Computed values

InGa2P2As (Imm2) by PBEsol => electron band mass 0.06 m₀
BiLuO<sub>8</sub>V<sub>2</sub> (I-4, #82) by mBJ => electron band mass 2.90 m₀
Ge<sub>2</sub>N<sub>8</sub>SiSnZn<sub>4</sub> (P1, #1) by PBEsol => electron band mass 0.19 m₀
AlCdCrS<sub>4</sub> (Imma, #74) by WC => electron band mass 0.37 m₀
WTeS (C2/m), sheet, 2 layers by PBE+D3(BJ) => electron band mass 0.55 m₀
Sc3AlO6 (R3) by PBE => electron band mass 2.38 m₀
Hg2SO4 (P2/c) by PBEsol => electron band mass 0.36 m₀
GaN<sub>3</sub>Sc<sub>2</sub> (I4/mmm, #139) by PBEsol => electron band mass 0.23 m₀
GeO<sub>8</sub>Si<sub>2</sub>Zr (P2/m, #10) by PBE => electron band mass 0.63 m₀
SeTeZn<sub>2</sub> (P3m1, #156) by GLLB-SC => electron band mass 0.12 m₀
Be<sub>2</sub>BrCl<sub>3</sub> (Cm, #8) by r2SCAN+D3(BJ) => electron band mass 0.60 m₀
3R-tungsten disulphide, ultrathin sheet, 1 layer by PBE+D3(BJ) => electron band mass 0.31 m₀
MgCdSe2O8 (C2/m) by PBE => electron band mass 0.41 m₀
SnBiSbTe4 (R3m), sheet, 2 layers by rev-vdW-DF2 => electron band mass 0.10 m₀
tritin tetroxide (P4<sub>2</sub>/mbc, #135) by r²SCAN => electron band mass 0.33 m₀
AgGeNaS<sub>3</sub> (P2<sub>1</sub>, #4) by PBEsol => electron band mass 0.26 m₀
Si2GeO6 (C222) by r2SCAN+D3(BJ) => electron band mass 0.54 m₀
IPZn<sub>2</sub> (P3m1, #156) by PBEsol => electron band mass 0.18 m₀
MoSe<sub>4</sub>W (Pmmn, #59), ultrathin sheet, 2 layers by PBE+D3(BJ) (remark: doubtful) => electron band mass 0.91 m₀
AlBiLaO<sub>6</sub>Sc (R3, #146) by PBE => electron band mass 1.17 m₀
strontium nitride fluoride (R-3m, #166) by PBE => electron band mass 0.33 m₀
B8N4AsP3 (R3m) by GFN1-xTB (tight binding) => electron band mass 0.61 m₀
GeHf<sub>2</sub>N<sub>8</sub>Si<sub>3</sub> (Cm, #8) by PBEsol => electron band mass 0.36 m₀
HfGeSi4N8 (I-4) by PBE => electron band mass 0.47 m₀
Ba<sub>2</sub>CaO<sub>12</sub>PbTi<sub>4</sub> (I4mm, #107) by RPBE (remark: doubtful) => electron band mass 0.67 m₀
BrClF<sub>2</sub>Rb<sub>4</sub> (P4/m, #83) by r²SCAN => electron band mass 0.43 m₀
MgS<sub>5</sub>Zn<sub>4</sub> (Imm2, #44) by PBEsol => electron band mass 0.18 m₀
GeO<sub>8</sub>Sn<sub>2</sub>Zr (I-4, #82) by PBE => electron band mass 0.27 m₀
KNa<sub>3</sub>Te<sub>2</sub> (P-4m2, #115) by SCAN => electron band mass 0.25 m₀
YInZn2Si2N6 (P1) by PBE => electron band mass 0.27 m₀
BaGaLiP<sub>2</sub> (I-4m2, #119) by PBEsol => electron band mass 0.29 m₀
titanium orthosilicate (Cmmm, #65) by SCAN => electron band mass 0.90 m₀